Within HSE06, a pair made of a Si-on-Hf antisite and a Ti-on-Hf substitution (Si_Hf–Ti_Hf) in HfSiO4 (I41/amd) (charge +1, spin 1/2, about C1 symmetry, nucleus: Ti with 7 O at 1.88 to 2.17 Å, part of the defect, 5.41 Å from the atom with the most spin) (remark: not checked against measurements) is found to have a ⁴⁷Ti quadrupolar coupling constant of 21.5 MHz and an asymmetry parameter η of 0.18. Within DD-PBE0 on HSE06 geometries, a pair made of a N-on-O substitution and a Ti-on-Hf substitution (N_O–Ti_Hf) in ferroelectric orthorhombic HfO2 (charge 0, spin 1/2, on the O site with 3 Hf at a mean 2.10 Å, about C1 symmetry, nucleus: Ti with 1 N at 1.94 Å and 6 O at 2.03 to 2.28 Å, part of the defect, 1.94 Å from the atom with the most spin) (remark: not checked against measurements; this charge is never the stable one; the electron may be partly the host's own; the sign means little, as η is near 1) is found to have a ⁴⁷Ti quadrupolar coupling constant of 31.2 MHz. A pair made of a La-on-Zr substitution and a Ti-on-Hf substitution (La_Zr–Ti_Hf) in ordered Hf0.5Zr0.5O2 (Pc) (polar orthorhombic phase, Hf and Zr in alternate (001) planes, charge -2, spin 1/2, about C1 symmetry, nucleus: Ti with 7 O at 1.92 to 2.48 Å, part of the defect and with the most spin) was studied in HSE06 (remark: not checked against measurements), where its ⁴⁷Ti quadrupolar coupling constant equals -44.3 MHz and its asymmetry parameter η equals 0.26. Within HSE06, a pair made of an Al-on-Mg substitution and a Ti-on-Mg substitution (Al_Mg–Ti_Mg) in MgO (charge +1, spin 1, about C2v symmetry, nucleus: Ti with 6 O at 2.14 to 2.17 Å, part of the defect and with the most spin) (remark: not checked against measurements) is found to have a ⁴⁷Ti quadrupolar coupling constant of -32.7 MHz and an asymmetry parameter η of 0.01. Within PBEsol on HSE06 geometries, a pair made of a La-on-Zr substitution and a Ti-on-Zr substitution (La_Zr–Ti_Zr) in baddeleyite (ZrO2) (charge 0, spin 1/2, about C1 symmetry, nucleus: Ti with 6 O at 1.85 to 2.14 Å, part of the defect, 2.89 Å from the atom with the most spin) (remark: not checked against measurements; a lower, rearranged state exists) is found to have a ⁴⁷Ti quadrupolar coupling constant of -16.5 MHz. A pair made of a Ti-on-Si substitution and a H interstitial (Ti_Si–H_i) in 4H-SiC (P63mc) (4H polytype, charge 0, spin 1/2, on the quasi-cubic site of Si, about Cs symmetry, nucleus: Ti with 1 H at 1.78 Å and 5 C at 1.98 to 2.55 Å, part of the defect and with the most spin) was studied in r²SCAN on HSE06 geometries (remark: not checked against measurements; this charge is never the stable one), where its ⁴⁷Ti quadrupolar coupling constant equals 59.3 MHz. A Cr-on-Ti substitution (Cr_Ti) in rutile (TiO2) (charge 0, spin 1, about C2 symmetry, nucleus: Ti with 6 O at 1.85 to 2.09 Å, 3.55 Å from the atom with the most spin, mean of 2 alike) was studied in PBEsol on HSE06 geometries (remark: not checked against measurements), where its ⁴⁷Ti quadrupolar coupling constant equals -20.5 MHz. Within HSE06, a pair made of a Ca-on-Ga substitution and a Ti-on-Ga substitution (Ca_Ga–Ti_Ga) in beta-Ga2O3 (C2/m) (charge +1, spin 1/2, on the Ga site with 6 O at a mean 2.00 Å and the Ga site with 6 O at a mean 2.00 Å, about C1 symmetry, nucleus: Ti with 6 O at 1.81 to 2.11 Å, part of the defect, 5.12 Å from the atom with the most spin) (remark: not checked against measurements) is found to have a ⁴⁷Ti quadrupolar coupling constant of 12.9 MHz and an asymmetry parameter η of 0.39. Li on Al's site next to Ti on Al's site in wurtzite AlN (P63mc) (charge -2, spin 1/2, about Cs symmetry, nucleus: Ti with 4 N at 1.86 to 2.16 Å, part of the defect and with the most spin) was studied in DD-PBE0 on HSE06 geometries (remark: not checked against measurements), where its ⁴⁷Ti quadrupolar coupling constant equals 26.1 MHz.